Simulation summary

* amorphous In-Ga-Zn oxide (In:Ga:Zn = 1:2:1), O atom (neighbours Ga at 1.84 Å (which has 5 O), Ga at 1.85 Å (4 O), Zn at 2.16 Å (5 O), Zn at 2.44 Å (5 O)), defect-free, quenched sample 1, 1 eV broadening, energy scale calibrated to ZnO's measured peak: r2SCAN with half a core hole (remark: such values missed their lab check; a learned potential made the glass) rising-edge energy at 0.25 Mb in the O K-edge absorption spectrum 532.78 eV, centroid energy of the O K-edge absorption spectrum between 528 and 548 eV 538.93 eV, energy of the absorption maximum in the single-peaked O K-edge spectrum 535.9 eV
* gaseous MoCp2(OH)2, name: bis(cyclopentadienyl)dihydroxomolybdenum: ωB97M-V//ωB97X-D3(BJ) Mo(4d) character of the hole left by vertical ionisation 75 %, C(2p) character of the hole left by vertical ionisation 15 %, O(2p) character of the hole left by vertical ionisation 5 %, √⟨r²⟩ of the orbital emptied upon vertical ionization 1.5 Å